DFT-r2SCAN run on cubic mercury(II) telluride [#216], -3% equibiaxial strain in (110) finished: strain energy Es = 13.01 meV/atom, mean in-plane stress σ∥ (positive = tensile) = -1.964 GPa
rVV10 run on C2H6Se6 [#14], -1.5% uniaxial strain parallel to [010] finished: cell volume per atom = 18.2 Å³/atom
SOGGA run on C8 Mo1 Nb4 Si3 [#156] finished: average DOS within approximately ±0.4 eV of the Fermi level = 0.461 states/eV per atom
DFT-r2SCAN run on Cu1 Hf1 Li1 Nb1 Sn4 [#25], at the lattice parameters of HfZrLiCuSn4 finished: average DOS within approximately ±0.2 eV of the Fermi level = 0.254 states/eV per atom
DFT-PBEsol run on CuNi [Pmma], on the lattice of CuPt finished: average DOS within approximately ±0.2 eV of the Fermi level = 1.602 states/eV per atom, Fermi velocity averaged over the Fermi surface = 1.603 10⁵ m/s, spin polarization P close to the Fermi level = -65.03 %, G_VRH = 29.81 GPa, modulus of elasticity (Hill average) = 76.15 GPa, largest atomic spin magnetic moment = 0.351 μB [experiment: Cu0.5Ni0.5 (alloy, Fm-3m): Young's modulus = 200 GPa (film, homogeneous annealed foil, (111) texture, in-plane, microtensile test)]
DFT-HSE06 run on Co4 Mg1 Zn1 Zr2 [#38] finished: theoretical band gap = 0.00 eV
r²SCANh run on LiH4PCO3 [#14], +1.2% uniaxial strain parallel to [010] finished: theoretical min. direct gap = 7.553 eV
PET-OMAD-S (machine-learned potential) run on Pb1 S1 Se3 Zn3 [#156] finished: cell volume per atom = 24.5 Å³/atom
DFT-HSE06 run on In1 S1 Sc2 [#166], -3% uniaxial strain parallel to [1-100] finished: average DOS within approximately ±0.2 eV of the Fermi level = 0.406 states/eV per atom, Fermi velocity averaged over the Fermi surface = 4.557 10⁵ m/s, strain energy Es = 6.109 meV/atom, σ_uniaxial (tensile > 0) = -3.140 GPa
MACE-MPA-0 (machine-learned potential) run on Fe2 S2 Se1 Te1 [#6], +1% equibiaxial strain in (100) finished: cell volume per atom = 16.4 Å³/atom
DFT (LDA) run on Mn3Si [Pm-3n], at 4 GPa finished: net spin moment = 0.30 μB/atom
DFT-r2SCAN run on Nb4 Sn3 [#139] finished: average DOS within approximately ±0.2 eV of the Fermi level = 0.619 states/eV per atom